First-principles data

NiPt3La2Si4 (C222), point defect As(Si) (site 2 of 3), 1 in 12
functional: DFT (PBEsol)
substitution energy: 0.6 eV

AlGa3SiO8 (Cm), point defect Cl(O) (site 2 of 8), 1 in 16
functional: DFT (r2SCAN)
substitution energy: 6.2 eV

ordered K1.5Na0.5CuAs (Pm), point defect Pb(Na), 1 in 4
functional: DFT (r2SCAN)
remark: doubtful
substitution energy: 1.3 eV

Rh4ZnGe2 (P4/mmm), Li substituting for Zn, 1 in 4
functional: r²SCAN+rVV10
remark: doubtful: it includes the strain energy of another functional's geometry
substitution energy: -0.3 eV